DFT results

r2SCAN meta-GGA gives triclinic GaAlNb7TaGe2 [P1, #1] a mean distance from Nb to its 15 nearest neighbours of 3.078 Å.